First-principles data

1. ZnO (zinc(II) oxide) [#186], (0001) facet, stepped wurtzite slab, thickness 20.9 Å, in-plane cell 6.48 × 6.48 Å with 60° between the cell vectors, top Zn atom on one of its faces: r2SCAN (remark: may depend on the slab's thickness) Bader charge (lower of 2 distinct values) 1.20 e, Bader partial charge QB (max. of 2 distinct values) 1.22 e, nearest-neighbor Zn–O distance (smaller of 2 distinct values) 1.866 angstrom, minimum Zn–O separation (largest of its 2 different values) 1.953 angstrom
2. TaN [P-6m2], (01-12) surface, WC-type structure, 16.3 Å slab, cut between atomic planes 0.42 Å apart, with N outermost on one side and Ta on the other, reconstructed in a cell of 2.94 × 11.69 Å, on the side cut with Ta outermost, for the N atom 1.99 Å below the outermost atom: r2SCAN (remark: r2SCAN probably overstates the clean faces' magnetism) Bader effective charge Q -1.60 e, shortest nitrogen-tantalum distance 2.124 angstrom, magnetic moment on the atom 0.01 μ_B
3. AlSb (aluminum antimonide) [#216], (1 1 1) facet, 21.4 Å thick slab, stepped cut, 8.73 × 8.73 Å surface cell, γ = 60°, topmost Al atom on one of the two faces: r2SCAN (remark: the clean faces are a reconstruction, which may need heat to form; may depend on the slab's thickness) Bader effective charge Q 1.30 e, shortest aluminum-antimony distance 2.679 angstrom
4. ZnSe (zinc(II) selenide) [#216], (1 1 1) facet, 19.6 Å thick slab, stepped cut, 8.02 × 8.02 Å surface cell, γ = 60°, Se atom 0.06 Å below the topmost atom on one of the two faces: r2SCAN (remark: may depend on the slab's thickness) Bader effective charge Q -0.72 e, shortest selenium-zinc distance 2.349 angstrom
5. SiO2 (silicon dioxide) [#152], (10-10) facet, α-quartz structure, 17.0 Å slab, a corrugated cut whose sides interlock by 1.15 Å, with O outermost on both sides, reconstructed in a cell of 7.31 × 7.31 Å at 96°, on one of the slab's two faces, for the O atom 0.04 Å below the outermost atom: r2SCAN (remark: the slab may have begun to change phase, so it may depend on the thickness; may depend on the slab's thickness) Bader effective charge Q -1.61 e, shortest oxygen-silicon distance 1.62 angstrom
6. CdSe (cadmium selenide) [#216], (1 1 1) facet, 21.2 Å thick slab, stepped cut, 8.67 × 8.67 Å surface cell, γ = 60°, topmost Cd atom on one of the two faces: r2SCAN (remark: may depend on the slab's thickness) Bader charge (lower of 2 distinct values) 0.74 e, Bader partial charge QB (max. of 2 distinct values) 0.81 e, nearest-neighbor Cd–Se distance (smaller of 2 distinct values) 2.561 angstrom, minimum Cd–Se separation (largest of its 2 different values) 2.615 angstrom
7. Si2N2O (disilicon dinitride oxide) [#36], (1 0 0) facet, sinoite structure, axes c < b < a, 17.8 Å slab, a cut that shares one atomic plane's atoms between the two sides, with O outermost on both sides, reconstructed in a cell of 7.33 × 7.33 Å at 97°, on one of the slab's two faces, for the N atom 1.26 Å below the outermost atom: r2SCAN (remark: may depend on the slab's thickness; the clean faces are a reconstruction, which may need heat to form; the slab may have begun to change phase, so it may depend on the thickness) Bader effective charge Q -2.29 e, shortest nitrogen-silicon distance 1.749 angstrom
8. Si (silicon) [#227], (1 1 0) facet, one face of the 19.2 Å slab cut with a step profile, in-plane cell lengths 7.69 and 10.88 Å, Si lying 1.29 Å inward of that face's outermost atom: r2SCAN (remark: the clean faces are a reconstruction, which may need heat to form) Bader charge (lower of 2 distinct values) 0.02 e, Bader partial charge QB (max. of 2 distinct values) 0.03 e, nearest-neighbor Si–Si bond length, minimum of 2 distinct values 2.441 angstrom, shortest silicon–silicon separation, upper of 2 distinct values 2.443 angstrom
9. AlIr [#221], (1 1 1) facet, 15.5 Å thick slab, stepped cleavage, 4.23 × 7.33 Å surface cell, Al atom 0.59 Å below the topmost atom: r2SCAN (remark: r2SCAN probably overstates the clean faces' magnetism) Bader effective charge Q 1.85 e, shortest aluminum-iridium distance 2.525 angstrom, magnetic moment on the atom 0.00 μ_B
10. ZrO2 (zirconium oxide) [#137], (1 0 1) facet, tetragonal structure, 17.8 Å slab, cut between atomic planes 1.17 Å apart, with O outermost on both sides, reconstructed in a cell of 3.60 × 12.70 Å, for the outermost O atom: r2SCAN Bader effective charge Q -1.30 e, shortest oxygen-zirconium distance 2.032 angstrom
11. PdSi [Pnma], (100) surface, MnP-type structure, axes b < a < c, 16.7 Å slab, a corrugated cut whose sides interlock by 0.03 Å, with Pd outermost on both sides, reconstructed in a cell of 6.13 × 6.91 Å, for the Si atom 0.44 Å below the outermost atom: r2SCAN Bader effective charge Q 0.26 e, shortest Si-Si interatomic distance 2.437 angstrom